Si(100)-(2×1):H with one H on each dimer atom, etch step Cl(g) → Cl (on its neighbour Si), with the surface's Si-Si parted (the first reaction of Cl• near the Si-Si back bond of (*Si)2(*SiH)SiCl), 1.18 nm² cell by HSE06-D3(BJ)//r2SCAN+rVV10 (remark: this method missed its lab check on barriers; a barrierless path may exist; another bond may react more easily; its electronic state is in doubt; semilocal DFT tends to lower or remove radicals' barriers; the etchant has already bound at the start; the path was followed in a higher electronic state; the saddle covers only part of the step; the saddle may be that of another motion) -> reverse barrier 0.50 eV
corundum (aluminium oxide), O-Y pair (O_i–Y_Al), charge +1, spin 1/2, about C1 symmetry, nucleus: O with 1 O at 1.32 Å, 1 Al at 1.79 Å and 1 Y at 2.45 Å, part of the defect and with the most spin by hybrid DFT (HSE06) -> ¹⁷O hyperfine coupling (Axx + Ayy + Azz)/3 -39.4 MHz, ¹⁷O anisotropic hfi parameter (A∥ − a)/2 -93.1 MHz, quadrupolar coupling constant χ of oxygen-17 15.1 MHz, quadrupole asymmetry parameter 0.82, ∫(ρ↑ − ρ↓) dV over the atom's Voronoi cell 0.504 electrons, s contribution to the site's PAW-sphere spin magnetisation 0.008 electrons
a-InGaO (In:Ga = 3:1), In atom (bonded to 6 O at 2.10 to 2.56 Å), defect-free, quenched sample 5 by DFT (r2SCAN) (remark: such values missed their lab check, which had only other elements; a learned potential made the glass) -> C_Q (e²qQ/h) of ¹¹⁵In 315 MHz, η (EFG) 0.22
H/GaN(000-1), reaction SiH2(g) + H* → SiH3* (insertion in a surface bond) at a surface N atom, H on three top atoms in four, 1.05 nm² cell by RPBE//r2SCAN+rVV10 (remark: not checked against measurements) -> activation energy from the adsorbed state 2.74 eV, reverse barrier 3.15 eV
Sn-doped InAs (F-43m, 2.8×10²⁰ cm⁻³, 1.56% of As sites substituted), periodic array of neutral dopants, at the undoped r2SCAN+rVV10 lattice, no spin-orbit coupling by DFT (r2SCAN) (remark: not checked against measurements; its carriers are neither clearly free nor bound; the valence band edge is ill-defined) -> computed center of gravity of the in-gap impurity band relative to the valence-band maximum 0.06 eV, computed lower edge of the in-gap impurity band relative to the VBM 0.01 eV, computed high-energy edge of the impurity band in the forbidden gap, measured from the top of the valence band 0.15 eV, proportion of in-gap impurity band states occupied by electrons 71 %, Sn contribution to the impurity band in the band gap 14 %, in-gap IB weight on the NN atoms of Sn 12 %
product complex for the gas-phase ligand-exchange reaction RuCl4 + Zn(C2H5)2 → Ru(C2H5)Cl3 + Zn(C2H5)Cl, singlet by PW6B95-D3(BJ)//ωB97X-D3(BJ) (remark: not checked against measurements; a ground state's spin is unsure) -> relative enthalpy ΔH at 298 K (isolated reactants taken as zero) -233.8 kJ mol⁻¹
polar Pca2_1 ZrO2(001) slab between the Ti faces of two TiN(111) electrodes shorted together, 8 cation planes thick, rock-salt TiN strained to fit the film, abrupt single-domain model, polarization counted from cubic fluorite, with 1/2 O added and 1/2 H added for each outermost cation at its top interface by PBEsol on r2SCAN+rVV10 geometries (remark: not checked against measurements; a band edge is near the Fermi level in r2SCAN+rVV10, so carriers may spill into the film; electrons in the film probably pin an interface's barrier) -> difference in electron barrier height averaged over both contacts (upward minus downward polarisation) 0.20 eV
Ge–Ge bond oxidation in Ge(GeH3)(OH)2-GeH3 (a germanium cluster model) by H2SO5 in aqueous solution, 3 further explicit waters, etchant at 1 mol/L, its parts already together, multistep oxidation by r2SCAN-D4/SMD//B3LYP-D4 (remark: this method missed its lab check) -> Gibbs energy change ΔG for forming the prereaction complex from the separated reactants at 25 °C -2.3 kJ mol⁻¹, Gibbs free energy change for forming the intermediate adduct from the separated reactants at 25 °C 15.8 kJ mol⁻¹, Gibbs energy of the second transition state relative to the separated reactants (2 Ge-O bonds form, Ge-Ge breaks, O-O breaks and 2 H transfers, 25 °C) 48.1 kJ/mol, G(product complex) − G(separated reactants) at 25 °C -382.6 kJ mol⁻¹
reaction Al(dmap)I* → AlI* + dmap* on Al/Cu-terminated θ-CuAl2(101), dmap: 1-dimethylamino-2-propoxide by harmonic transition-state theory on RPBE//rev-vdW-DF2 -> decadic logarithm of the forward rate coefficient in s⁻¹ at 200 °C 1.1, decadic logarithm of the forward rate coefficient in s⁻¹ at 300 °C 3.3, decadic logarithm of the forward rate coefficient in s⁻¹ at 400 °C 4.9, log₁₀(k_−1/s⁻¹), reverse step, per site with θ = 1 for each reacting adsorbate, T = 300 °C 7.4
Al(CH3)2Cl/RuAl(100) (Al termination, CH3 precoverage 6.5 nm⁻²), 1.07 nm² cell by rev-vdW-DF2 (remark: this method missed its lab check on clean surfaces; an adsorbed state may be short-lived; it binds differently on the clean surface) -> adsorption energy difference from the bare surface (positive if weaker) 1.29 eV
hexagonal lanthanum(III) oxide (space group P-3m1), Sn dopant on a La site, charge -2, spin 1/2, about C1 symmetry, nucleus: Sn with 3 O at 2.27 to 2.31 Å, part of the defect and with the most spin by PBEsol on HSE06 geometries (remark: this charge is never the stable one; the isotropic part lacks core polarization) -> isotropic ¹¹⁹Sn hyperfine coupling constant A_iso 486 MHz, axial component b of the tin-119 hyperfine tensor (A∥ = A_iso + 2b) -346 MHz
a-InZnO (In:Zn = 5:1), O atom (bonded to 4 In; 3.34 Å from the defect) at interstitial H (charge -1; as a hydroxyl; nearest metals Zn at 2.5 Å, In at 2.7 Å, In at 2.9 Å, In at 2.9 Å and In at 3.1 Å) by HSE06 on r2SCAN geometries (remark: such values missed their lab check; a learned potential made the glass; it may ionize in a larger cell; metals trap two of the electrons, and in HSE06 such forms are almost never as stable as charge +1; includes a lasting rearrangement of the glass) -> electric quadrupole coupling constant C_Q of the O-17 nucleus 1.78 MHz